Simulation summary

Q: What does BEEF-vdW give for a (110) film of Pt3Ag7 (about 9 Å thick ({111} on the underlying cubic axes), with Au for the outermost Ag)?
A: The density of states within about 0.2 eV of the Fermi energy is 0.563 states/eV per atom.

Q: What does LDA give for a neutral Ta vacancy (next to 4 S and 2 Se) in Ta3MoS6Se2 (Imm2) (24-atom cell, from the pure elements) (remark: doubtful: it includes the strain energy of another functional's geometry)?
A: The defect formation energy is 6.3 eV.

Task: estimate the LDA result for a 2D sheet of Sn2TaZrSe8 (P2/m, monoclinic) (1 ML).
Answer: calculated E_g 0.0 eV

Q: What does BLYP give for the Ni3Ti7 (10-10) surface (P63mc, hexagonal) (13.5 Å thick film)?
A: The density of states within about 0.2 eV of the Fermi energy is 1.324 states/eV per atom.

Task: estimate the PBEsol result for the Sn_Ga defect in GaZn2Sc (P4/mmm, tetragonal) (substitution level 1/8).
Answer: density of states within about 0.4 eV of the Fermi energy 0.514 states/eV per atom

Task: estimate the r2SCAN+SOC result for Hf2ZrTiN2 (Amm2).
Answer: density of states within about 0.2 eV of the Fermi energy 0.412 states/eV per atom

Q: What does r2SCAN give for the Au_Ge defect in cubic In2Ge2O7 (substitution level 1/8)?
A: The cell parameter a is 9.804 Å, the average distance from the dopant site to its 6 nearest neighbors is 2.074 Å and the lattice volume change on a per-atom basis is 2.010 %.

Task: estimate the HSE06 result for the InScSe2 (11-20) surface (R-3m, rhombohedral) (5.8 Å thick film).
Answer: VBM depth below vacuum 4.5 eV

Task: estimate the LDA result for a 2D sheet of MoWSeTe3 (Pmn21, orthorhombic) (thickness of 2 layers) (remark: doubtful).
Answer: electron affinity χ 4.4 eV

Q: What does HSE06 give for the ZnAgPdCa (11-20) surface (R3m, rhombohedral) (8.8 Å thick film) (remark: doubtful: it includes the strain energy of another functional's geometry)?
A: The specific surface energy is 0.9 J/m².

Q: What does HSE06 give for VTi2C3 (I4/mmm, tetragonal) (remark: doubtful: it includes the strain energy of another functional's geometry)?
A: The formation enthalpy is -0.9 eV/atom.

Task: estimate the PBEsol result for the Ga2CuSc2 (010) surface (C2/m, monoclinic) (8.2 Å thick film).
Answer: density of states within about 0.2 eV of the Fermi energy 0.882 states/eV per atom

Q: What does PET-MAD-S 1.6 (machine-learned potential) give for the Nb_Sc defect (next to 7 Ga) in Ga3PdSc4 (Pmm2, orthorhombic) (substitution level 1/16)?
A: The substitution energy is 0.9 eV.

Q: What does rVV10 give for Hf3Te2 (I4/mmm)?
A: The formation enthalpy is -0.5 eV/atom.

Q: What does r2SCAN give for the Tl_Sn defect in α-SnO (substitution level 1/16)?
A: The density of states within about 0.4 eV of the Fermi energy is 0.077 states/eV per atom.

Task: estimate the PBEsol result for the neutral In_Ga defect (site 5 of 5) in ordered In0.375Ga0.625P (Cm, monoclinic) (48-atom cell, chemical potentials of the pure elements).
Answer: defect formation energy 0.3 eV

Q: What does HSE06 give for the (11-20) surface of HgPbO3 (R-3) (11.6 Å film)?
A: The calculated E_g is 1.0 eV.

Task: estimate the HSE06 result for the neutral Hf_Co defect in Co2Hf5Sb (Fmmm, orthorhombic) (32-atom supercell).
Answer: density of states within about 0.4 eV of the Fermi energy 0.629 states/eV per atom

Q: What does PBEsol give for sodium incorporated on the cobalt sublattice in TaCo2 (Fd-3m) (1 in 16)?
A: The density of states within about 0.4 eV of the Fermi energy is 1.356 states/eV per atom, the net spin magnetization integrated over the cell is 0.000 Bohr magnetons and the highest spin moment of any atom is 0.000 Bohr magnetons.

Q: What does AM05 give for Zr4CoNiPt2 (Pm) (remark: doubtful: it includes the strain energy of another functional's geometry)?
A: The mixing energy relative to Zr2CoPt and Zr2NiPt in the Pmc21 structure is -4.492 meV per atom.

Q: What does HSE03 give for the IrRb4O4 (010) surface (C2/m, monoclinic) (12.9 Å thick film)?
A: The VBM depth below vacuum is 3.7 eV.

Task: estimate the r2SCAN+SOC result for a neutral Al vacancy (site 1 of 2) in InAl3Sb4 (I-42m) (32-atom cell, from the pure elements) (remark: doubtful: it includes the strain energy of another functional's geometry).
Answer: defect formation energy 2.8 eV

Q: What does r2SCAN+D3(BJ)+SOC give for a sheet of SnPt3S2Se6 (Pm) (1 layer) (remark: doubtful)?
A: The VBM depth below vacuum is 5.9 eV.

Task: estimate the r2SCAN result for the neutral Va_V defect (site 1 of 2) in Mo5V4 (C2/m, monoclinic) (36-atom supercell).
Answer: displacement d_max of the most displaced host atom 0.059 Å